Simulation summary

- planar-constrained hexagonal h-Al0.75Sc0.25N with 8.33% of the cations replaced by Mg and 8.33% by Ti, σ = 0, single SQS configuration, Al28Sc12Ti4Mg4N48: r2SCAN+rVV10 Bader charge of Al (average) 2.51 e, Bader charge of Ti (average) 2.06 e, Bader charge of Sc (average) 1.88 e, Bader charge of Mg (average) 1.70 e, Bader charge of N (average) -2.25 e
- antipolar orthorhombic (Pbca) Hf0.5Zr0.5O2 with Al on 6.25% of the cation sites and Ta on 6.25% of the cation sites, clamped to the polar phase's (001) plane at +2% biaxial strain, in its own lowest orientation, one quasi-random Hf14Zr14Al2Ta2O64 cell: r2SCAN+rVV10 Bader charge of Al (average) 2.59 e, Bader charge of Hf (average) 2.73 e, Bader charge of Zr (average) 2.69 e, Bader charge of Ta (average) 3.04 e, Bader charge of O (average) -1.36 e
- rock salt AlN with Mg on 12.5% of the cation sites and Ge on 12.5% of the cation sites, stress-free, one quasi-random Al36Mg6Ge6N48 cell: r2SCAN+rVV10 Bader charge of Al (average) 2.54 e, Bader charge of Ge (average) 2.18 e, Bader charge of Mg (average) 1.72 e, Bader charge of N (average) -2.39 e
- (Zn, Ge)-codoped AlN in the rocksalt structure (12.5% and 12.5% of cation sites, respectively), σ = 0, single SQS configuration, Al36Zn6Ge6N48: r2SCAN+rVV10 Bader charge of Al (average) 2.54 e, Bader charge of Ge (average) 2.18 e, Bader charge of Zn (average) 1.22 e, Bader charge of N (average) -2.33 e
- co-substituted layered hexagonal AlN (no buckling allowed) with Hf at a cation fraction of 2.08% and C at an anion fraction of 2.08%, σ = 0, single SQS configuration, Al47HfCN47: r2SCAN+rVV10 Bader charge of Al (average) 2.53 e, Bader charge of Hf (average) 2.31 e, Bader charge of N (average) -2.51 e, Bader charge of C (average) -2.94 e
- sphalerite-type AlN with In and Lu occupying 8.33% and 8.33% of the cation sublattice, respectively, σ = 0, single SQS configuration, Al40In4Lu4N48: r2SCAN+rVV10 Bader charge of Al (average) 2.49 e, Bader charge of Lu (average) 1.91 e, Bader charge of In (average) 1.49 e, Bader charge of N (average) -2.36 e
- planar-constrained hexagonal h-AlN with 4.17% of the cations replaced by Zn and 4.17% by Ge, σ = 0, single SQS configuration, Al44Zn2Ge2N48: r2SCAN+rVV10 Bader charge of Al (average) 2.53 e, Bader charge of Zn (average) 1.16 e, Bader charge of Ge (average) 2.16 e, Bader charge of N (average) -2.46 e
- zinc-blende Al0.75Sc0.25N co-doped with 2.08% Hf on the cation sublattice and 2.08% C on the anion sublattice, σ = 0, single SQS configuration, Al35Sc12HfCN47: r2SCAN+rVV10 Bader charge of Al (average) 2.48 e, Bader charge of Sc (average) 1.86 e, Bader charge of Hf (average) 2.14 e, Bader charge of N (average) -2.31 e, Bader charge of C (average) -2.67 e
- zinc blende AlN with Ga on 16.7% of the cation sites and Y on 16.7% of the cation sites, stress-free, one quasi-random Al32Ga8Y8N48 cell: r2SCAN+rVV10 Bader charge of Al (average) 2.48 e, Bader charge of Y (average) 1.96 e, Bader charge of Ga (average) 1.59 e, Bader charge of N (average) -2.25 e
- sphalerite-type AlN with Li and P occupying 16.7% and 16.7% of the cation sublattice, respectively, σ = 0, single SQS configuration, Al32Li8P8N48: r2SCAN+rVV10 Bader charge of Al (average) 2.49 e, Bader charge of P (average) 3.45 e, Bader charge of Li (average) 0.87 e, Bader charge of N (average) -2.38 e
- sphalerite-type AlN with Li and Hf occupying 8.33% and 16.7% of the cation sublattice, respectively, σ = 0, single SQS configuration, Al36Hf8Li4N48: r2SCAN+rVV10 Bader charge of Al (average) 2.49 e, Bader charge of Li (average) 0.87 e, Bader charge of Hf (average) 2.29 e, Bader charge of N (average) -2.32 e
- antipolar orthorhombic (Pbca) ZrO2 with Al on 3.12% of the cation sites and V on 3.12% of the cation sites, stress-free, one quasi-random Zr30AlVO64 cell: r2SCAN+rVV10 Bader charge of Al (average) 2.60 e, Bader charge of Zr (average) 2.69 e, Bader charge of V (average) 2.33 e, Bader charge of O (average) -1.34 e
- (Sr, Hf)-codoped AlN in the rocksalt structure (8.33% and 8.33% of cation sites, respectively), σ = 0, single SQS configuration, Al40Sr4Hf4N48: r2SCAN+rVV10 Bader charge of Al (average) 2.52 e, Bader charge of Hf (average) 2.40 e, Bader charge of Sr (average) 1.38 e, Bader charge of N (average) -2.41 e